{"compound": "(111) face of bare iridium", "system": "ordered monolayer of the thiol C11H22S (R-SH → RS* + ½ H2, R = undec-10-enyl), 3.93 molecules per square nanometre, with 1 in the computational cell", "method": "r2SCAN+rVV10 on rev-vdW-DF2 geometries", "remark": "not checked against measurements", "work function Φ of the uncoated substrate [eV]": 5.63}
{"compound": "(111) face of bare aluminum", "system": "ordered monolayer of the alcohol C12H26O (R-OH → RO* + ½ H2, R = dodecyl), 4.84 molecules per square nanometre, with 1 in the computational cell", "method": "BEEF-vdW on rev-vdW-DF2 geometries", "remark": "not checked against measurements", "work function Φ of the uncoated substrate [eV]": 4.32}